## fluorite CeO2, vanadium-on-Ce substitution
DD-RSH-CAM results
distance from the V atom to its nearest neighbour, O (charge +2): 1.72 Å
displacement of the V atom from the lattice site (charge +2): 0.01 Å
distance from the V atom to its nearest neighbour, O (charge +1): 1.72 Å
displacement of the V atom from the lattice site (charge +1): 0.00 Å
distance from the V atom to its nearest neighbour, O (charge -1): 2.06 Å
displacement of the V atom from the lattice site (charge -1): 0.38 Å